Calculated properties

Task: estimate the HSE06+D3(BJ) result for trigonal GaGeTe3 [P-31m].
Answer: cell volume per atom 28.0 Å³ per atom